Calculated properties

r²SCAN+rVV10 predicts that a surface Ti atom (bonded to 5 N, and to Cl of the adsorbate; 0.1 Å below the adsorbate-free surface's top heavy atom; one of 5 alike) beside the adsorbed product of the step SiCl3* → SiCl2* + Cl* (earlier: Si2Cl6 dissociates at its bond to SiCl3; SiCl3 = trichlorosilyl) on clean TiN(100) (adsorption density 0.86 nm⁻²) (remark: the program warned about the relaxation's electronic state; the product may have lower forms) has a smallest bond length d(Ti–N) of 2.07 angstrom, a length of the longest titanium–nitrogen bond of 2.14 angstrom and a distance from surface Ti to the bonded Cl atom of the adsorbate of 2.70 angstrom.